First-principles data

When AlIn₃C₂O₂ in P3m1, no. 156 is calculated with r²SCAN (remark: doubtful: it includes the strain energy of another functional's geometry), the energy of mixing ΔE_mix (reference states: In₂CO and Al₂CO, both in space group P3m1) is 148.1 meV atom⁻¹. When AlInCO in P3m1, no. 156 is calculated with PBE (remark: doubtful: it includes the strain energy of another functional's geometry), the energy of mixing ΔE_mix (reference states: In₂CO and Al₂CO, both in space group P3m1) is 227.1 meV atom⁻¹.